Calculated properties

## monoclinic Al1 As1 Ga2 Se3(010) slab in Cm, 3.9 Å film
WC results
E_vac − E_VBM: 6.03 eV

## orthorhombic BeSiN2 in Pna21, (100) surface, 10.0 Å film
BEEF-vdW results
E_vac − E_VBM: 5.99 eV

## monoclinic Ga2 N1 P1(010) slab in Cm, 8.8 Å film
r²SCAN results
remark: doubtful: the cell isn't fully relaxed
E_vac − E_VBM: 5.10 eV

## monoclinic scandium(III) sulfide(010) slab in C2/c, 21.7 Å film
optB86b-vdW results
E_vac − E_VBM: 5.82 eV

## hexagonal germanium diiodide in P63mc, 2D sheet, 1 layer
rVV10 results
E_vac − E_VBM: 6.09 eV

## PbO2 in Pnma, (100) surface, 4.1 Å film
HSE06 results
remark: doubtful: this k-mesh is coarse for a metal
E_vac − E_VBM: 7.98 eV

## CsAlCl4 in Pnma, (100) surface, 5.8 Å film
TASK results
E_vac − E_VBM: 8.06 eV

## Bi2 S3 Sb2 Te3, neutral Te vacancy (6-fold site) in a sheet, 20-atom cell
r²SCAN results
E_vac − E_VBM: 4.75 eV

## Na3CoO2 in P42/mnm, (100) surface, 13.9 Å film
r²SCAN results
E_vac − E_VBM: 2.45 eV

## GaSiO3 in P-31m, (11-20) surface, 7.0 Å film
HSEsol results
E_vac − E_VBM: 8.19 eV

## orthorhombic Cl3 Li2 Tl1(010) slab in Immm, 5.1 Å film
mBEEF results
E_vac − E_VBM: 7.43 eV

## LaAt3, sheet
r²SCAN results
E_vac − E_VBM: 5.77 eV

## orthorhombic Ca2 Cd1 Sb2(010) slab in Pnma, 4.6 Å film
GGA-PBEsol results
E_vac − E_VBM: 4.13 eV

## perovskite InCrO3(100) slab, 10.7 Å film
r²SCAN+rVV10 results
remark: not the ground state
E_vac − E_VBM: 5.24 eV

## tetragonal Au5 Cs4 K1(110) slab in P4/mmm, 5.9 Å film
TASK results
E_vac − E_VBM: 3.28 eV

## Ca2BiF in P21/c, (001) surface, 10.3 Å film
r²SCAN+SOC results
E_vac − E_VBM: 3.83 eV

## hexagonal K1 O2 Y1(11-20) slab in P63/mmc, 3.4 Å film
TM results
E_vac − E_VBM: 3.92 eV

## Rb2KCoH6 in Fm-3m, (110) surface, 5.9 Å film
r²SCAN+rVV10 results
E_vac − E_VBM: 2.52 eV

## monoclinic Nb2 O6 Y1(010) slab in C2/m, 7.6 Å film
GGA-PBEsol results
E_vac − E_VBM: 3.69 eV

## KLiS in P63/mmc, (11-20) surface, 6.2 Å film
HSE06 results
E_vac − E_VBM: 4.81 eV

## orthorhombic Au1 La1 S1 Sr1 Te2(010) slab in Cmcm, 21.6 Å film
HSE06 results
E_vac − E_VBM: 4.05 eV

## Be1 S2 Zn1, (010)-oriented slab, about 12 Å thick ({10-10} on the underlying hexagonal axes), with Te for the outermost S
MS-PBEl results
E_vac − E_VBM: 4.31 eV

## MgZnS2 in P3m1, (11-20) surface, 5.8 Å film
HSE06 results
E_vac − E_VBM: 6.89 eV

## Gd2Ge2O7 in C2/m, (110) surface, 5.5 Å film
HSEsol results
E_vac − E_VBM: 7.52 eV